DFT results

Calculations on NO adsorbed on Ru(0001) precovered with 5.9 Cl per nm² (1.02 nm² cell) with rev-vdW-DF2 (remark: this method missed its lab check on clean surfaces) yield an adsorption energy (negative if bound) of -2.65 eV and a change in adsorption energy from the clean surface (positive if weaker) of 0.22 eV.
With r2SCAN+rVV10, we obtain for the ligand transfer F* + SnCl4 → Cl* + SnFCl3, which hands Cl to a top Al atom (originally bonded to 3 O and 3 F) on fluorinated α-Al2O3(0001), with 15.3 F per nm² (1.37 nm² cell) (remark: not checked against measurements; a surface atom is also pulled from its site; the product has a lower form) a reaction energy (from the separated reactants to the separated products) of 3.19 eV and a desorption energy of the gaseous product of 1.02 eV.